{"compound": "C12H8FeN10", "space_group": "C2/m", "system": "(100) facet, H termination above H, C, C, CH, N and C, from the bulk band edges", "method": "HSE06 hybrid DFT", "ionization potential (IP) [eV]": 4.15}
{"compound": "Lu2O3", "space_group": "Ia-3", "system": "(110) surface, ending in O over LuO, from the bulk band edges", "method": "HSE06 hybrid DFT", "ionization potential (IP) [eV]": 6.10}
{"compound": "SmCuS2", "space_group": "P2_1/c", "system": "(102) facet, Cu termination above Sm, from the bulk band edges", "method": "r2SCAN meta-GGA", "remark": "4f levels left out", "ionization potential (IP) [eV]": 4.73}
{"compound": "C12H12Cl4Cu2N6", "space_group": "C2/c", "system": "(11-1) facet, H (out of 3 H) termination above 2 H (out of 3 H) and 2 H, from the bulk band edges", "method": "HSE06 hybrid DFT", "ionization potential (IP) [eV]": 6.30}
{"compound": "EuDyCuS3", "space_group": "Pnma", "system": "(001) facet, half a plane of Eu termination above S, from the bulk band edges", "method": "HSE06 hybrid DFT", "remark": "4f levels left out", "ionization potential (IP) [eV]": 3.43}
{"compound": "MgAu2F8", "space_group": "P2_1/c", "system": "(011) facet, F termination above F, Au, F and F, from the bulk band edges", "method": "HSE06 hybrid DFT", "ionization potential (IP) [eV]": 10.84}
{"compound": "glaserite-type K3HoV2O8", "system": "(0001) facet, half a plane of K termination above O, from the bulk band edges", "method": "HSE06 hybrid DFT", "remark": "4f levels left out", "ionization potential (IP) [eV]": 7.14}
{"compound": "MgZn3S4", "space_group": "Pm", "system": "(001) surface, ending in MgS over ZnS, from the bulk band edges", "method": "r2SCAN meta-GGA", "ionization potential (IP) [eV]": 5.98}
{"compound": "tetragonal BaTiO3", "space_group": "P4mm", "system": "(100) surface, ending in TiO2 over BaO, from the bulk band edges", "method": "HSE06 hybrid DFT", "ionization potential (IP) [eV]": 7.29}
{"compound": "SrMg2Ga2N4", "space_group": "Cm", "system": "(010) facet, SrMg2Ga2N4 termination above SrMg2Ga2N4, from the bulk band edges", "method": "r2SCAN meta-GGA", "ionization potential (IP) [eV]": 4.49}
{"compound": "Cu2InGaTe4", "space_group": "I-4", "system": "(110) facet, Te termination above CuGa, from the bulk band edges", "method": "r²SCAN+rVV10", "ionization potential (IP) [eV]": 4.81}
{"compound": "rhombohedral silver bismuth diselenide", "system": "(0001) facet, half a plane of Ag termination above Se, from the bulk band edges", "method": "HSE06 hybrid DFT", "ionization potential (IP) [eV]": 4.98}
{"compound": "C7H6NNaO3S2", "space_group": "P2_12_12_1", "system": "(001) facet, H termination above CH, from the bulk band edges", "method": "HSE06 hybrid DFT", "ionization potential (IP) [eV]": 5.67}
{"compound": "K3CeP2S8", "space_group": "P2_1/c", "system": "(12-1) facet, K4S2 termination above K2Ce2S10, from the bulk band edges", "method": "r²SCAN+rVV10", "ionization potential (IP) [eV]": 4.01}
{"compound": "lithium calcium germanate", "space_group": "I-42m", "system": "(101) facet, half a plane of Ca termination above O, from the bulk band edges", "method": "r2SCAN meta-GGA", "ionization potential (IP) [eV]": 5.18}
{"compound": "KCdZn2(BO3)2F", "space_group": "P-31c", "system": "(0001) facet, Zn termination above BO3, from the bulk band edges", "method": "HSE06 hybrid DFT", "ionization potential (IP) [eV]": 7.02}
{"compound": "AgRhF6", "space_group": "P-1", "system": "(010) facet, F termination above 2 F, from the bulk band edges", "method": "r2SCAN meta-GGA", "ionization potential (IP) [eV]": 8.10}
{"compound": "chalcopyrite BeSnAs2", "system": "(101) facet, As termination above Sn, from the bulk band edges", "method": "HSE06 hybrid DFT", "ionization potential (IP) [eV]": 4.80}
{"compound": "PaCl4", "space_group": "I41/amd", "system": "(112) surface, ending in Cl over Cl and Pa, from the bulk band edges", "method": "r²SCAN+rVV10", "ionization potential (IP) [eV]": 5.75}
{"compound": "La6Ti3S14", "space_group": "P3", "system": "(01-11) facet, half a plane of LaS termination above LaS and S, from the bulk band edges", "method": "r2SCAN meta-GGA", "ionization potential (IP) [eV]": 3.34}
{"compound": "Ca3Zr2O7", "space_group": "Cmcm", "system": "(311) facet, half a plane of O termination above 2 Ca, half a plane of O and O, from the bulk band edges", "method": "r2SCAN meta-GGA", "ionization potential (IP) [eV]": 5.61}
{"compound": "lanthanum zinc titanate", "space_group": "P2_1/c", "system": "(001) facet, half a plane of La2O2 termination above 2 O, ZnTi, 2 O and La2O2, from the bulk band edges", "method": "HSE06 hybrid DFT", "ionization potential (IP) [eV]": 6.00}
{"compound": "Sr2TmTaO6", "space_group": "P21/c", "system": "(010) surface, ending in O over O and SrO, from the bulk band edges", "method": "HSE06 hybrid DFT", "remark": "4f levels left out", "ionization potential (IP) [eV]": 7.26}
{"compound": "LaTiSbO6", "space_group": "P312", "system": "(2-1-12) surface, ending in O over 2 O, from the bulk band edges", "method": "HSE06 hybrid DFT", "ionization potential (IP) [eV]": 8.36}
{"compound": "calcium metaplumbate", "space_group": "Pnma", "system": "(010) facet, CaO termination above O, from the bulk band edges", "method": "HSE06 hybrid DFT", "ionization potential (IP) [eV]": 5.87}
{"compound": "dithallium tritelluride", "space_group": "C2/c", "system": "(001) facet, Te termination above Te and Tl, from the bulk band edges", "method": "r²SCAN+rVV10", "ionization potential (IP) [eV]": 5.00}
{"compound": "C4H8CuN4O8", "space_group": "C2/c", "system": "(110) facet, O termination above H, from the bulk band edges", "method": "HSE06 hybrid DFT", "ionization potential (IP) [eV]": 8.20}
{"compound": "Sr2PtIrO6", "space_group": "C2/m", "system": "(110) surface, ending in O over Sr, from the bulk band edges", "method": "HSE06 hybrid DFT", "ionization potential (IP) [eV]": 5.69}
{"compound": "WMo2Se2S4", "space_group": "P3m1", "system": "(0001) facet, S termination above W, S and S, from the bulk band edges", "method": "HSE06 hybrid DFT", "ionization potential (IP) [eV]": 5.61}
{"compound": "LaZnSbO", "space_group": "P4/nmm", "system": "(101) facet, La termination above ZnO, from the bulk band edges", "method": "r2SCAN meta-GGA", "ionization potential (IP) [eV]": 2.78}
{"compound": "Ba3As4", "space_group": "Fdd2", "system": "(100) facet, As termination above As and 3 Ba, from the bulk band edges", "method": "r²SCAN+rVV10", "ionization potential (IP) [eV]": 3.19}
{"compound": "MgZn3O4", "space_group": "Pmn21", "system": "(010) surface, ending in Zn2O2 over MgZnO2, from the bulk band edges", "method": "r2SCAN meta-GGA", "ionization potential (IP) [eV]": 6.43}